First-principles data

We ran transition-state theory on rev-vdW-DF2//r2SCAN+rVV10 on the reaction O-H* + MoCl5 → O-MoCl4* + HCl at a full inhibitor layer of acetic acid (bound by AcOH + OH* → C2H3O2* + H2O; 3.4 per nm²) on OH-terminated amorphous SiO2 (4.1 OH nm⁻²) (surface cell area 1.45 nm², p = 10 Pa) (remark: not checked against measurements; one patch of a glass that a learned potential made; the slab has a lower form; with estimated vibrations) and found that its common logarithm of the net per-site reaction rate in s⁻¹ at 250 °C, competition from other reactions ignored is -14.7, its common logarithm of the net per-site reaction rate in s⁻¹ at 400 °C, competition from other reactions ignored is -11.5 and its common logarithm of the net per-site reaction rate in s⁻¹ at 550 °C, competition from other reactions ignored is -9.5.
We ran transition-state theory on optB88-vdW//r2SCAN+rVV10 on the reaction HfCl4 → HfCl3* + Cl* at a full inhibitor layer of (dimethylamino)trimethylsilane (bound by SiMe3(NMe2) + H* → SiC3H9* + C2H7N; 2.5 per nm²), less one molecule per cell, on amorphous HfO2 with 6.7 OH per nm² (1.19 nm² cell, gas at 10 Pa) (remark: not checked against measurements; an unconfirmed saddle; in the adsorbed product the ligand only bridges to the surface; one patch of a glass that a learned potential made; the product can fall back, so it assumes a further step that takes 1 s; with estimated vibrations) and found that its common logarithm of the net per-site reaction rate in s⁻¹ at 150 °C, competition from other reactions ignored is -4.3, its common logarithm of the net per-site reaction rate in s⁻¹ at 250 °C, competition from other reactions ignored is -3.3 and its common logarithm of the net per-site reaction rate in s⁻¹ at 350 °C, competition from other reactions ignored is -2.7.
We ran transition-state theory on HSE06-D3(BJ)//r2SCAN+rVV10 on the reaction O-H* + Ru(tmm)(CO)3 → O-Ru(CO)3(tmm·H)* (Ru(tmm)(CO)3 = tricarbonyl(trimethylenemethane)ruthenium) at a full inhibitor layer of bis(dimethylamino)dimethylsilane (bound by SiMe2(NMe2)2 + H* → SiC4H12N* + C2H7N; 1.8 per nm²), less one molecule per cell, on OH-terminated amorphous Al2O3 (7.2 OH nm⁻²) (surface cell area 1.11 nm², p = 10 Pa) (remark: not checked against measurements; no saddle was found; one patch of a glass that a learned potential made; the product can fall back, so it assumes a further step that takes 1 s; the products lie above the transition state; the slab has a lower form; with estimated vibrations) and found that its common logarithm of the net per-site reaction rate in s⁻¹ at 150 °C, competition from other reactions ignored is -14.3, its common logarithm of the net per-site reaction rate in s⁻¹ at 250 °C, competition from other reactions ignored is -14.3 and its common logarithm of the net per-site reaction rate in s⁻¹ at 350 °C, competition from other reactions ignored is -14.3.
We ran transition-state theory on ωB97M-V//r2SCAN+rVV10 on the reaction N-H* + butanal → N-(butanal·H)* on β-Si3N4(0001) surface with OH and NH densities of 6.0 and 6.0 nm⁻², respectively (surface cell area 1.50 nm², p = 10 Pa) (remark: r2SCAN+rVV10 missed its lab check on sticking probabilities; a lower path may exist; the product can fall back, so it assumes a further step that takes 1 s; the slab has a lower form; with estimated vibrations) and found that its common logarithm of the net per-site reaction rate in s⁻¹ at 150 °C, competition from other reactions ignored is -25.1, its common logarithm of the net per-site reaction rate in s⁻¹ at 250 °C, competition from other reactions ignored is -23.1, its common logarithm of the net per-site reaction rate in s⁻¹ at 350 °C, competition from other reactions ignored is -21.7 and its common logarithm of the net per-site reaction rate in s⁻¹ at 450 °C, competition from other reactions ignored is -20.7.